First-principles data

* ordered In0.5Ga0.5Sb (P-4m2), +3.6% shear deformation between [110] and [001]: SOGGA lowest q = 0 optical phonon frequency ν_opt (minus sign if imaginary) 31.97 cm⁻¹